ZnCuMg2 (#225) | r2SCAN | modulus of elasticity in shear 35 GPa | Young's modulus (Y) 90 GPa
M′-type samarium tantalate | r2SCAN | ρ_calc 8.52 g/cm^3 | formation energy with respect to competing phases -69 meV per atom [lab value: SmTaO4 (C2/c): density = 8.55 g/cm³ (X-ray diffraction)]
(100) ordered Mg0.2Hg0.8Te surface (#119), against: water | HSE06, as a correction to r2SCAN+rVV10 | HSE06 ionization potential 5.32 eV | electron affinity (EA) from the HSE06 hybrid functional 4.73 eV
C4H6O5N6 (#4) | r2SCAN+rVV10 | bulk elastic modulus 15 GPa
orthorhombic NiTiSi | r2SCAN | Wulff shape elongation 1 | flatness of the crystal's equilibrium form 1.052 | dominant facet family's share of the equilibrium crystal shape (ECS) area 29 % | average surface energy of the equilibrium crystal shape 2.40 J/m2 | formation energy E_f of 5 nm NPs -0.622 eV per atom | Wadell sphericity of the Wulff polyhedron 0.95
(101) MgAs2 surface (#98) | r2SCAN | E_surf 0.74 J/m2
CeOsPN (P4/nmm) | r2SCAN | total magnetic moment per atom 0.00 Bohr magnetons per atom
(041) HoGeSi surface (#63) | LDA | workfunction 4.49 eV
AgCd2GaS4 (Pmn21), (110) surface | r2SCAN | adsorption energy of intact CH4 (r²SCAN) -0.14 eV
hcp cobalt (#194), single copper impurity atom | r2SCAN | solution energy of Cu 0.45 eV | Cu solution enthalpy at saturation 0.45 eV | lattice volume change per dissolved copper atom 0.6 Å^3 | excess of the dissolution enthalpy at saturation over its element-referenced value 0.00 eV
ScBiS3 (#161) | r2SCAN+rVV10 | ρ_calc 4.91 g/cm^3 | formation energy with respect to competing phases 40 meV per atom | E_coh 4.47 eV per atom
(110) Zn4Pt2U surface (#136) | r2SCAN | workfunction 3.96 eV
(210) Pd2Mg surface (#62) | BEEF-vdW, on RPBE's structures | ΔE_ads of H* (DFT, BEEF-vdW) -0.31 eV | BEEF-vdW-computed energy of adsorption for CO -1.42 eV | ΔΔE_ads(H − CO) from DFT with BEEF-vdW 1.12 eV
příbramite (copper antimony diselenide), neutral vacancy on the Sb sublattice (V_Sb) | r2SCAN+rVV10 | vacancy-induced Δμ_tot 0.00 μ_B
cubic spinel calcium ferrite | r2SCAN+U | total magnetic moment per atom 0.00 Bohr magnetons per atom
AgHg2AlSe4 (I-42m) | an optimally tuned hybrid (PBE-based, with a spin-orbit correction) | calculated Eg,dir − Eg,fund (OT hybrid functional) 0.00 eV